formula; case; functional; remark; result
bilayer of α-In2Se3-type Al2Te3 (fourfold side down) on α-In2Se3-type Al2Te3 (fourfold side up) in AcBbA BaAcB stacking; atomic planes listed from the bottom, A/B/C for anions and a/b/c for cations; r2SCAN+rVV10; not checked against measurements; "interlayer distance between facing atomic planes 3.618 Å; interlayer C-mode frequency (rigid-layer approximation) 10.7 cm⁻¹; LB mode frequency (rigid-layer approximation) 20.7 cm⁻¹"
Mo4 cluster adsorbed on the clean (-111) surface of monoclinic ZrO2; most favorable adsorption geometry found, cluster unreacted with the surface; HSE06+D3(BJ)//r2SCAN+rVV10; "the same calculation in r2SCAN+rVV10 missed its lab check; the program warned about an electronic state"; "mean adsorption energy per atom relative to free atoms (positive = exothermic) 3.39 eV; energy to split into supported clusters of 2 and 2 atoms 2.93 eV"
reaction SiHC(CH3)(NCH3)2* → Me-amd* + SiH* on Ni/Si-terminated NiSi(010) (axes b < a < c); Me-amd: N,N'-dimethylacetamidinate; r2SCAN+rVV10//rev-vdW-DF2; the same calculation in rev-vdW-DF2 missed its lab check; activation energy (Ea) relative to the adsorbed reactant state 0.39 eV
amorphous InGaZnO4 (cooled at 3 K/ps); "O atom (neighbours Zn at 1.86 Å (which has 4 O), Ga at 1.88 Å (4 O), Ga at 2.00 Å (5 O); 3.58 Å from the defect) at an O vacancy with one H 2.3 Å away (charge -1; as H on metal; the missing O was bonded to 2 In and 1 Ga; the metals nearest to the vacant site are Ga at 1.4 Å, In at 1.8 Å, In at 2.2 Å, Ga at 3.3 Å and Zn at 3.5 Å)"; LAK ΔSCF on r2SCAN geometries; "not checked against measurements; a learned potential made the glass; metals trap two of the electrons, and in HSE06 such forms are almost never as stable as charge +1; without the cell's charged background, about 0.2 eV higher per unit of positive charge"; O 1s binding energy relative to the average for oxygen in the defect-free film -0.47 eV
near-interface C adatom dangling bond over second-layer C, 3 × Si back bonds, SiO2 on polar 4H-SiC; 0.5 Å into the amorphous SiO2 from interface 1, the Si face, (0001), of 4H-SiC against SiO2, total charge 0, reaction: C• + HF → C-F + H; r2SCAN+rVV10; "one path at one site in one model; the released atom ends up bonded, not free; an end point may not be fully relaxed; the path dips below its start; not checked against measurements"; ΔE_rxn -0.37 eV
Ge(100)-(2×1), with one SH and one H on each dimer, and every SH on the same side of the row; etch step (*Ge)2(*GeH)Ge(SH) + HF(g) → (*Ge)2(*GeH)GeF + H2S(g) (HF replacing SH), at the Ge that starts bonded to S at 2.27, Ge at 2.45, Ge at 2.46 and Ge at 2.51 Å, whose 2.27 Å bond breaks, 1.28 nm² cell; r2SCAN+rVV10; -; "Ge-F distance at the transition state (a bond that the reaction forms) 2.15 Å; S-H distance at the transition state (a bond that the reaction forms) 1.41 Å; fluorine–hydrogen separation in the transition state for the bond that breaks 1.54 Å; germanium–sulfur separation in the transition state for the bond that breaks 2.55 Å; lower bound on the imaginary frequency of the transition state 332 cm⁻¹"
a free-standing (101) film of 5 cation layers cut from tetragonal (P42/nmc) HfO2; indexed on a 3.6 × 3.6 × 5.2 Å cell, with 4 × (O replaced by 2 F) on each face per 45 Å² cell; one-shot HSE06 on r2SCAN+rVV10 orbitals and geometries; "not checked against measurements; the bare film is only metastable; it may have no barrier to the lower form; only metastable"; "reaction energy ΔEr of the pristine film with HF, releasing H2O, per O replaced by 2 F (negative if favourable) -1.440 eV; shift in bulk-based ionization potential from the bare-slab value (averaged over both surfaces) 0.61 eV"
magnesium monoxide (MgO); Mg-site Hg (Hg_Mg), total magnetic moment 0 μB for q = 0 and 1 μB for q = -1; HISS; such values missed their lab check; emission FWHM at 0 K for hole capture in charge state -1 0.76 eV
gallium mononitride (GaN); Ga-site Co (Co_Ga), defect charge +2, concentration 1e20 cm⁻³, carrier-phonon scattering not included; HSE06 (partly with r2SCAN force constants) + T-matrix and Boltzmann transport; "the same calculation in r2SCAN missed its lab check on dopants that give free carriers; the defect's scattering is probably a little low; the change in the bonds probably reaches beyond the atoms calculated; from a small supercell, whose images affect the defect strongly"; "lattice thermal conductivity perpendicular to the c axis at 300 K 164 W/m·K; lattice thermal conductivity along the c axis at 300 K 153 W/m·K"
pristine (1-102) face of the α polymorph of Al2O3; ordered monolayer of C6H6O (R-OH → RO* + H*, R = phenyl, H* on a surface anion); BEEF-vdW on rev-vdW-DF2 geometries; this kind of calculation missed its lab check; most favorable packing density by energy per molecule (2.74 or 4.11) 2.74 molecules/nm²
reaction Co(iPr-amd)2(g) + 2 SiH4(g) → CoSi2(s) + 4 CH3CCH(g) + 2 CH3CN(g) + 10 H2(g) + N2(g); iPr-amd: N,N'-diisopropylacetamidinate; optB88-vdW//rev-vdW-DF2; this method missed its lab check, putting depositions too far uphill; "reaction energy without zero-point or thermal corrections 10.87 eV; reaction free energy at 200 °C with each gas at 1 bar -0.77 eV; reaction free energy at 300 °C with each gas at 1 bar -2.78 eV; reaction free energy at 400 °C with each gas at 1 bar -4.80 eV"
O interstitial near the amorphous Al2O3/amorphous In3GaZn2O8 interface; 7.3 Å inside amorphous In3GaZn2O8 from interface 2, 1×In + 1×O + 1×Zn bonding in charge state +2, 2×In + 2×Zn in charge state -2; DFT-HSE06; "one site in one model; a metastable level; the glass itself may hold the carrier; this method missed its lab check; includes rebonding"; configuration-coordinate difference ΔQ between the 0 and -1 charge states 15.0 amu^½ Å
zinc-blende Si0.5Ge0.5; Si-site Sb next to a Si vacancy (Sb_Si–V_Si), ordered alloy, total magnetic moment 1 μB for q = 0 and 2 μB for q = -1; r2SCAN + one-dimensional multiphonon theory with HSE06 coupling; "the same atoms are lower as another defect; the spin is unsure; from an extrapolated curve; other routes probably dominate; such values missed their lab check badly, and real capture can be far faster"; "σn(T = 300 K) for direct multiphonon capture of an electron at a defect of charge 0 4.6e-21 cm²; direct nonradiative multiphonon hole capture cross section at T = 300 K, initial charge state -1 3.6e-24 cm²"
amorphous In-Ga oxide (In:Ga = 1:2); "O atom (bonded to 1 In and 2 Ga; 2.79 Å from the defect) at an O vacancy (charge +2; the missing O was bonded to 3 Ga; nearest metals Ga at 2.0 Å, Ga at 2.1 Å, Ga at 2.2 Å, In at 3.2 Å and Ga at 3.7 Å)"; HSE06 on r2SCAN geometries; "such values missed their lab check; a learned potential made the glass; includes a lasting rearrangement of the glass"; ¹⁷O quadrupole coupling constant (C_Q) 4.62 MHz
a single Sn adatom on 4H-SiC(0001), with one H on each top Si atom; -; transition-state theory on rev-vdW-DF2 with r2SCAN+rVV10's prefactor; "the same calculation in r2SCAN+rVV10 missed its lab check on barriers; only a scale, as the barrier is under 3 kT"; "k_hop per path along the easiest direction (T = 250 °C) 4e+10 s⁻¹; k_hop per path along the easiest direction (T = 400 °C) 7.2e+10 s⁻¹"
CH2OH adsorbed on Mo(321) precovered with 1.2 C6H6 per nm²; 1.67 nm² cell; r2SCAN+rVV10//rev-vdW-DF2; "the same calculation in rev-vdW-DF2 missed its lab check on clean surfaces; the clean surface's cell may differ in width"; ΔE_ads relative to the clean surface (positive = weaker adsorption) 0.10 eV
α-cristobalite SiO2(101) surface with 4.9 NH2 groups per nm²; etch step (*O)3SiF + HCl(g) → (*O)2SiClF + *OH (HCl breaking the Si-O back bond), 1.63 nm² surface cell; transition-state theory on HSE06-D3(BJ)//r2SCAN+rVV10; "r2SCAN+rVV10 missed its lab check on barriers; the surface is metastable, as it has a lower form"; "base-10 logarithm of the reaction rate in s⁻¹ per unoccupied site, starting from the gaseous reactant at 1 Torr and 250 °C -9.4; base-10 logarithm of the reaction rate in s⁻¹ per unoccupied site, starting from the gaseous reactant at 1 Torr and 600 °C -4.7"
a-InGaO (In:Ga = 2:1); "O atom (bonded to 4 In; 3.16 Å from the defect) at interstitial H (charge -1; as H on metal; nearest metals In at 2.0 Å, In at 2.0 Å, Ga at 3.0 Å, Ga at 3.2 Å and In at 3.5 Å)"; DFT-r2SCAN; "not checked against measurements; a learned potential made the glass; usually not the lowest form at this charge; includes a lasting rearrangement of the glass; without the cell's charged background, about 0.2 eV higher per unit of positive charge; with the core hole its sign may differ"; "ΔEB(O 1s, initial state) with respect to the pristine-film O average -0.42 eV; defect-induced initial-state shift in the O 1s binding energy of the same atom 0.02 eV"
glassy Ga2O3; O atom (neighbours Ga at 1.76 Å (which has 4 O), Ga at 1.78 Å (4 O)), pristine structure from quench run 5, 1 eV line broadening, absolute energy scale set by the measured peak of ZnO; LAK with a full core hole on r2SCAN geometries; "not checked against measurements; a learned potential made the glass"; "O K-edge σ_abs at peak 1 of 2 0.97 Mb; σ_peak (O K-edge, 2nd of 2 peaks) 0.48 Mb"
V_O–N complex near the a-Hf0.5Zr0.5O2/a-SiO2 interface; 1.2 Å from interface 1 on the amorphous Hf0.5Zr0.5O2 side; DFT-HSE06; "one site in one model; a metastable level; the defect moves or rebonds away from this site; includes a wider rearrangement of the stack; an unsure charge correction; this method missed its lab check"; (+4/+3) charge transition level above the VBM of amorphous Hf0.5Zr0.5O2 2.41 eV
aluminium nitride (AlN); native N interstitial (N_i), total magnetic moment 1 μB for q = 0 and 0 μB for q = -1; HISS; this method missed its lab check; "(0/-1) charge transition level above the VBM 3.21 eV; (0/-1) charge transition level below the CBM 3.40 eV"
5-layer stack of InSe in AbbA CaaC BccB CaaC AbbA stacking; atomic planes listed from the bottom, A/B/C for anions and a/b/c for cations; optB86b-vdW; not checked against measurements; "valence band maximum with respect to the top-surface vacuum level -5.565 eV; conduction band minimum relative to the top vacuum level -4.962 eV"
bare hexagonal La2O3(0001); ordered monolayer of the alcohol C10H5F17O (R-OH → RO* + H*, R = 1H,1H,2H,2H-perfluorodecyl, H* on a surface anion), Γ = 2.49 molecules nm⁻², 1/cell; BEEF-vdW on rev-vdW-DF2 geometries; "this kind of calculation missed its lab check; such changes were mostly too negative; includes a rearrangement of the surface"; surface-dipole contribution to the work function change on coating (vacuum-level step, no band bending) -1.01 eV
pristine (110) surface of rutile GeO2; ordered monolayer of the thiol C4H10S (R-SH → RS* + H*, R = butyl, H* on a surface anion), Γ = 2.8 molecules nm⁻², 1/cell; rev-vdW-DF2; "this kind of calculation missed its lab check; sensitive to the slab's thickness"; d_SAM (top uncoated-surface atom to top adsorbate atom, excl. H) 4.0 Å